Simulation summary

When CB electrons in BiSb3Te6 in R3m, No. 160 is calculated with r²SCAN + SOC (remark: The undoped crystal's own electrons and holes change the coefficient by 10 μV/K or more up to 10¹⁹ per cm³ at 300 K, up to 10¹⁹ at 600 K and up to 10²⁰ at 900 K, and the second set's often at heavier doping and lower temperature too. Those values, of which some even have their sign reversed, hang on the gap, and on giving electrons and holes the same relaxation time. r2SCAN usually makes a gap too narrow. HSE06 gives these bands a gap of 0.13 eV), the highest power factor normalised by the relaxation time at 300 K is 5.2 ×10¹⁰ W/(m K² s), the highest power factor normalised by the relaxation time at 600 K is 20 ×10¹⁰ W/(m K² s) and the highest power factor normalised by the relaxation time at 900 K is 36 ×10¹⁰ W/(m K² s).

When Cr on Zn's site in ZnInGaO4 in R3m is calculated with HSE (remark: further charges may be stable), the no-phonon line energy for hole trapping by the defect in charge state +1 is 1.95 eV, the Franck–Condon shift for hole capture at charge +1 is 1.29 eV, the average phonon energy for hole capture in charge state +1 is 66 meV, the lower bound on the Huang–Rhys factor S for hole capture in charge state +1 is 19.5 and the classical activation barrier to radiationless hole capture at a centre of charge +1 is 0.08 eV.

We ran r²SCAN on FeNiAl12 in Amm2 and found that its current spin polarisation P is 9 %.

When Cs3NpPu2Se6 in C2/m, No. 12 is calculated with r²SCAN+rVV10, the net magnetization is 1.17 μB per atom.

We ran r²SCAN on Au-197 Moessbauer spectrometry of Cu2Au in Pnma, No. 62 and found that its Au quadrupole splitting is 0.27 mm/s.

We ran r²SCAN on Sc4RuIr2 in R-3m, No. 166 and found that its principal component of the electric field gradient at the iridium site is -0.72 ×10²¹ V/m² and its η_Q(Ir) is 0.00.

We ran r²SCAN on cubic Mg3P2 (for T = 300 K) and found that its phonon frequency below which 50% of the heat is carried is 56 cm^-1 and its phonon frequency below which 90% of the heat is carried is 133 cm^-1.

We ran r²SCAN on an a-Sr0.8Zr0.2O1.2/GaN stack (remark: a learned potential made the glass) and found that its gate dielectric density is 4.489 g/cm3 and its insulator's high-frequency relative permittivity ε_∞ is 3.406.

When nitrogen at a substitutional site (N_Si) in c-Si is calculated with HSE, the (0/1+) level relative to the valence band maximum is 0.34 eV, the (0/1+) level's depth below the conduction band minimum is 0.81 eV, the (1-/0) level relative to the valence band maximum is 0.90 eV and the (1-/0) level's depth below the conduction band minimum is 0.25 eV. As measured, Si (Fd-3m) has a defect level below the conduction band of 45 meV (for N, donor, 1s(A1) ground state) and a defect level below the conduction band of 0.045 eV (for N, donor, implanted nitrogen).

We ran r²SCAN on WNiP in P-62m, No. 189 and found that its lowest plasmon energy is 23.52 eV and its spectral extent of optical hyperbolicity is 0.00 eV.

We ran r²SCAN on Rb2Hg2IrO6 in P-1, No. 2 and found that its absolute value of the nuclear quadrupole coupling constant of mercury is 536 MHz, its frequency of the uppermost Hg NQR line is 271 MHz, its principal component of the electric field gradient at the iridium site is -42.5 ×10²¹ V/m², its η_Q(Ir) is 0.10, its absolute value of the nuclear quadrupole coupling constant of iridium is 840 MHz and its frequency of the uppermost Ir NQR line is 420 MHz.

When Sc5TiCo6 in Cmmm, No. 65 is calculated with r²SCAN + SOC, the Ti orbital moment for magnetization along the a axis is -0.017 μB and the Ti orbital moment for magnetization along the b axis is -0.018 μB.

We ran r²SCAN on Au-197 Moessbauer spectrometry of Ba4RhAu in P21/c, No. 14 and found that its Au quadrupole splitting is 1.41 mm/s, its principal component of the electric field gradient at the gold site is 11.9 ×10²¹ V/m² and its η_Q(Au) is 0.87.

We ran r²SCAN on Au-197 Moessbauer spectrometry of Y2AuSi3 in Fmmm, No. 69 and found that its Au quadrupole splitting is 0.53 mm/s, its principal component of the electric field gradient at the gold site is 5.02 ×10²¹ V/m² and its η_Q(Au) is 0.13.

When euclase (BeAlSiO4(OH)) (for T = 300 K) is calculated with r²SCAN, the phononic part of the thermal conductivity for heat flow along the crystallographic a axis is 26 W m-1 K-1, the κ_lat (b axis) is 19 W m-1 K-1 and the κ_lat (c axis) is 28 W m-1 K-1.

When free holes in ordered Bi2Se2.5S0.5 in C2/m, No. 12 is calculated with r²SCAN + SOC (remark: The undoped crystal's own electrons and holes change the coefficient by 10 μV/K or more up to 10²⁰ per cm³ at 300 K, up to 10²¹ at 600 K and up to 10²¹ at 900 K, and the second set's often at heavier doping and lower temperature too. Those values, of which some even have their sign reversed, hang on the overlap, and on giving electrons and holes the same relaxation time. r2SCAN can close a real gap. HSE06 gives these bands a gap of 0.07 eV), the thermoelectric power at 900 K and a carrier density of 1e+20 cm⁻³ is -45 μV/K.

We ran r²SCAN + SOC on CrRu4Ga3 in I4/mmm and found that its magnetocrystalline anisotropy coefficient is -1.10 MJ/m³ and its MAE is -0.74 meV per magnetic atom.

When SrCaAuSi3 in Fmmm, No. 69 is calculated with r²SCAN, the principal component of the electric field gradient at the gold site is 38.2 ×10²¹ V/m², the η_Q(Au) is 0.12, the absolute value of the nuclear quadrupole coupling constant of gold is 505 MHz and the frequency of the uppermost Au NQR line is 253 MHz.

When Zr4TiZn3 in P4/mmm, No. 123 is calculated with r²SCAN + SOC, the titanium orbital moment m_orb for S ∥ c is -0.025 μB and the Ti orbital moment for magnetization along the a axis is -0.028 μB.

When TiTa3S6 in P6322 is calculated with r²SCAN, the Bader volume averaged over Ti sites is 10.1 Å^3, the Bader volume averaged over Ta sites is 13.3 Å^3 and the Bader volume averaged over S sites is 21.8 Å^3.

We ran r²SCAN+U shifted to the HSE06 gap on RbBa2CeBr8 in P2/m and found that its long-wavelength refractive index is 1.60, its high-frequency dielectric constant is 2.57, its refractive index at a wavelength of 589 nm is 1.62, its zero-frequency electronic birefringence Δn(0) is 0.033, its birefringence Δn at 589 nm is 0.034 and its Abbe number is 51.

When a phosphorus-on-boron antisite defect (P_B) in c-BP is calculated with HSE (remark: further charges may be stable), the (1+/2+) level relative to the valence band maximum is 1.11 eV and the (1+/2+) level's depth below the conduction band minimum is 0.85 eV.

We ran r²SCAN+rVV10 with HSE06 band edges on P6322 BaAl2O4(0001) on R-3m Bi2Te3(0001) and found that its valence band step from Bi2Te3 to BaAl2O4 is -1.44 eV and its conduction band step from Bi2Te3 to BaAl2O4 is 4.11 eV.

When KHgCdF6 in P312, No. 149 is calculated with HSE, the largest unsigned sphere-projected magnetic moment among mercury sites is 0.33 μB and the largest unsigned sphere-projected magnetic moment among fluorine sites is 0.18 μB.